Computed values

DFT (r2SCAN) predicts that Cu_Mo at the coincidence interface of tetragonal MoSi2(110) with wurtzite AlN(000-1) terminated by N (one solute per 0.71 nm² of interface, lattice-matched at 4:9 surface cells with a 0.1° twist, mismatch strain of -2.8% and -3.1% taken up by AlN) (remark: this method missed its lab check; an idealized interface, with no sites tried inside the AlN; may depend strongly on the coverage; the conductor would break within itself first; the fracture surfaces are metastable; includes a transfer of charge that parted faces wouldn't have) has a solute-induced change in the work of separation per solute atom in the Rice-Wang model, solute on the AlN side after fracture (negative = embrittling) of -1.69 eV and a change in ideal work of separation per unit area on solute segregation, solute remaining on the AlN surface of -0.38 J/m^2.
PBEsol on HSE06 geometries predicts that Cl on O's site next to F on O's site in monoclinic ZrO2 in P21/c (charge +1, spin 1/2, on the O site with 3 Zr at a mean 2.09 Å and the O site with 3 Zr at a mean 2.09 Å, about C1 symmetry, nucleus: Zr with 7 O at 2.05 to 2.26 Å, 3.23 Å from the atom with the most spin) (remark: hardly checked against measurements for such a metal; the orbital term is left out, and may be large; the isotropic part lacks core polarization) has a Zr-91 spin-dipolar hyperfine constant A_dip (A∥ = A_iso + 2A_dip) of -1.54 MHz.
rev-vdW-DF2 predicts that the band of the C-H stretch of CH bonded to two C and Ru (4 modes per cell) at the reacting site before the step O-H* + O-Ru(EtCp)* → (O)2Ru* + EtCpH (earlier: Ru(EtCp)(dmpd) binds at O-H and loses dmpd as Hdmpd; dmpd = 2,4-dimethylpentadienyl) on amorphous SiO2 with 4.1 OH per nm² (1.5 nm² cell) (remark: such values missed their lab check in r2SCAN+rVV10; one small patch, and a learned potential made the glass) has an intensity-weighted mean harmonic frequency of 3126 cm⁻¹.
DFT (r2SCAN) gives an In atom (bonded to 6 O at 2.10 to 2.24 Å) in amorphous mixed oxide of indium, gallium and zinc in the atomic proportions 2:1:2 (melt-quench model no. 5, without defects) (remark: such values missed their lab check, which had only other elements; a learned potential made the glass) a C_Q (e²qQ/h) of ¹¹⁵In of 135 MHz and a quadrupole asymmetry parameter η of 0.70.
r2SCAN on HSE06 geometries gives the Bi–Zn complex (Bi_Si–Zn_Si) in elemental silicon (charge 0, spin 1/2, about Cs symmetry, nucleus: Si with 4 Si at 2.36 Å, 3.75 Å from the atom with the most spin, mean of 2 alike) (remark: probably depends on the cell's size; the isotropic part lacks core polarization) an A_iso(²⁹Si) of -11.5 MHz and an axial component b of the ²⁹Si hyperfine tensor (A∥ = a + 2b) of -3.92 MHz.
harmonic transition-state theory on r2SCAN+rVV10//rev-vdW-DF2 gives CO2* dissociation to CO* + O* on O/Rh(211) with an initial coverage of 7.5 O atoms/nm² (supercell area of 1.07 nm²) (remark: the same calculation in rev-vdW-DF2 missed its lab check on clean surfaces' barriers; the barrier may be too high, as the path starts above the reactants' lowest state; the layer rearranges into a higher form than its reference, and a lower one may exist; the slab's lower magnetic state isn't used) a lg(k_fwd/s⁻¹) at 200 °C of 0.5, a lg(k_fwd/s⁻¹) at 300 °C of 2.3, a lg(k_fwd/s⁻¹) at 400 °C of 3.6, a log10 of the reverse rate constant in s⁻¹ at 300 °C, per site at unit coverages of 7.5 and a decadic logarithm of the reactive sticking coefficient at 300 °C in the absence of blocking by the layer of -8.5.
RPBE on rescaled rev-vdW-DF2 geometries gives outward migration of atomic oxygen at the silicon-terminated (011) surface of PtSi (in the b < a < c setting, O surface density 1.3 atoms/nm², from the most stable site in the top 2.37 Å to the most stable adsorbed site) (remark: not checked against measurements; metastable, as a structure with a displaced host atom lies lower; the saddle leads to a state with a displaced host atom) an overall activation barrier Ea (not ZPE-corrected) of 0.99 eV.
DD-PBE0 + transition-state theory with r2SCAN prefactors predicts that an O vacancy holding two H in amorphous InGaZnO4 of low density (4.75 g/cm³) (mean over sites) (remark: a learned potential made the glass; not checked against measurements; a larger cell would probably lower r2SCAN's barrier at some sites) has a common logarithm of the lowest-barrier rate per second for two H on metal sites combining into H2, q = 0, 100 °C of -7.1, a common logarithm of the lowest-barrier rate per second for two H on metal sites combining into H2, q = 0, 250 °C of -1.3 and a common logarithm of the lowest-barrier rate per second for two H on metal sites combining into H2, q = 0, 400 °C of 2.0.
optB86b-vdW on r2SCAN geometries predicts that vacancy-assisted Pt migration in cubic trimolybdenum silicide in Pm-3n, #223 (occupying the Mo lattice site, associated with a missing Mo atom) (remark: not checked against measurements; an upper bound; activation energies built on it missed their lab check) has an Em along [010] of 2.90 eV, an upper bound on the migration barrier for three-dimensional diffusion of 3.09 eV and a highest transition-state energy among the impurity hops, referenced to the ground-state impurity–vacancy complex of 1.73 eV.
LAK with a full core hole on r2SCAN geometries predicts that an O atom (neighbours In at 2.13 Å (which has 5 O), In at 2.14 Å (5 O), In at 2.25 Å (6 O), In at 2.37 Å (6 O)) in amorphous In-Zn-O with In:Zn = 5:1 (defect-free melt-quenched model 1, after rearrangement to a lower-energy configuration, 1 eV broadening, energies calibrated against the measured peak of ZnO) (remark: not checked against measurements; a learned potential made the glass) has an O K-edge XAS peak cross-section (1st of 2 peaks) of 1.26 Mb and an absolute height of the 2nd of 2 peaks in the oxygen K-edge absorption spectrum of 0.67 Mb.
RPBE on rescaled r2SCAN geometries gives a free-standing (10-11) slab, 1.78 nm thick, of hexagonal titanium in P63/mmc, #194 (slab of 16 atomic layers cleaved to leave Ti 0.37 Å above the underlying plane on each face) (remark: functionals differ widely on its moments) a density of states at the Fermi level of 0.964 states/(eV atom).
hybrid DFT (HSE06) predicts that the S–W complex (S_O–W_Hf) in monoclinic hafnium(IV) oxide (charge 0, spin 1, on the O site with 3 Hf at a mean 2.08 Å, about C1 symmetry, nucleus: W with 6 O at 2.07 to 2.18 Å and 1 S at 2.28 Å, part of the defect and with the most spin) (remark: transition-metal guests' couplings missed their lab check; much of the isotropic part may be the PAW potential's error; the PAW potential made test molecules' isotropic parts too large; the orbital term is left out, and may be large; the isotropic part lacks core polarization; in a test radical the isotropic part was over 25% off the all-electron value) has a tungsten-183 isotropic HFCC of -162 MHz.